Simulation summary

| Compound | Symmetry | Case | Functional | Remark | Result | experiment |
|---|---|---|---|---|---|---|
| MgLi₄SeS₂ | R3m | temperature: 300, bands: hse06, carriers: holes, doping: 19 | derived from HSE06 and from r2SCAN's bands fitted to HSE06's (with spin-orbit coupling) | - | calculated band gap with SOC 4.05 eV | - |
| Li2Mg2Se3 | R-3m | temperature: 300, bands: hse06, carriers: holes, doping: 19 | derived from HSE06+D3 and from r2SCAN's bands fitted to HSE06's (with spin-orbit coupling) | - | calculated band gap with SOC 3.55 eV | - |
| Sm₂O₂S | P3̄m1 | - | derived from HSE06 and from r2SCAN's bands with HSE06's correction to the gap (with spin-orbit coupling) | 4f levels left out | calculated band gap with SOC 3.89 eV | - |
| ThH₂I₂ | P3̄m1 | temperature: 300, carriers: holes, doping: 19 | derived from HSE06 and from r2SCAN's bands with HSE06's correction to the gap (with spin-orbit coupling) | - | calculated band gap with SOC 2.62 eV | - |
| ScTlSe₂ | R3̄m | temperature: 600, carriers: electrons, doping: 19 | r2SCAN's bands with HSE06's correction to the gap (with spin-orbit coupling) | - | calculated band gap with SOC 0.93 eV | - |
| CsBr₂Cl | Pmc2₁ | gap: HSE06, wavelength: 589, thickness: 500 | HSE06 (with r2SCAN's spin-orbit coupling added) | - | calculated band gap with SOC 3.25 eV; calculated E_g^dir − E_g (with SOC) 0.04 eV | - |
| Ta₃Bi₄Sr₈SbO₂₄ | P1̄ | - | HSE06 | - | calculated band gap with SOC 2.78 eV; mass density 7.32 g/cc; formation energy with respect to competing phases 34 meV per atom | - |
| Pb4Sn(CO3)5 | P1 | - | HSE06 | - | calculated band gap with SOC 3.96 eV | - |
| PdGeS₃ | C2/m | temperature: 300, bands: hse06, carriers: holes, doping: 19 | derived from HSE06 and from r2SCAN's bands fitted to HSE06's (with spin-orbit coupling) | - | calculated band gap with SOC 2.67 eV | - |
| LiRbS | P4/nmm | - | r2SCAN's bands with HSE06's correction to the gap (with spin-orbit coupling) | - | calculated band gap with SOC 3.80 eV | - |
| TaHS₂ | P6₃/mmc | temperature: 300, bands: hse06, carriers: holes, doping: 19 | derived from HSE06 and from r2SCAN's bands fitted to HSE06's (with spin-orbit coupling) | - | calculated band gap with SOC 2.62 eV | - |
| HfLi₂N₂ | P3̄m1 | temperature: 300, carriers: holes, doping: 19 | r2SCAN's bands with HSE06's correction to the gap (with spin-orbit coupling) | - | calculated band gap with SOC 2.92 eV | - |
| TiNa₄Se₄ | Pnma | gap: HSE06, wavelength: 589, thickness: 500 | HSE06 (with r2SCAN's spin-orbit coupling added) | - | calculated band gap with SOC 3.10 eV; calculated E_g^dir − E_g (with SOC) 0.01 eV | - |
| InGa2Se3 | Cm | gap: HSE06, wavelength: 589, thickness: 500 | HSE06 (with r2SCAN's spin-orbit coupling added) | - | calculated band gap with SOC 1.48 eV; calculated E_g^dir − E_g (with SOC) 0.00 eV | - |
| Mg₂GeO₄ | Pnma | temperature: 300, bands: hse06, carriers: electrons, doping: 19 | derived from HSE06 and from r2SCAN's bands fitted to HSE06's (with spin-orbit coupling) | - | calculated band gap with SOC 5.50 eV | Mg2GeO4 (spinel, Fd-3m): optical gap 5.1 eV (film, spectroscopic ellipsometry) |
| Na₆Nb₃SbO₂₈P₆ | P1 | - | HSE06 | - | calculated band gap with SOC 3.91 eV | - |
| Al₆Sr₄O₁₂Te sodalite | - | gap: HSE06, wavelength: 589, thickness: 500 | HSE06 (with r2SCAN's spin-orbit coupling added) | - | calculated band gap with SOC 3.58 eV; calculated E_g^dir − E_g (with SOC) 0.00 eV | - |
| AuRbS | Cmcm | temperature: 300, bands: hse06, carriers: holes, doping: 19 | derived from HSE06 and from r2SCAN's bands fitted to HSE06's (with spin-orbit coupling) | - | calculated band gap with SOC 2.84 eV | - |
| PbCO₃ | R3m | gap: HSE06, wavelength: 589, thickness: 500 | HSE06, changed by as much as spin-orbit coupling changes PBE's | - | calculated band gap with SOC 4.58 eV | PbCO3 (Pnma): band gap 4.4 eV |
| AlCuSeS | Pmm2 | temperature: 300, carriers: holes, doping: 19 | derived from HSE06 and from r2SCAN's bands with HSE06's correction to the gap (with spin-orbit coupling) | - | calculated band gap with SOC 2.19 eV | - |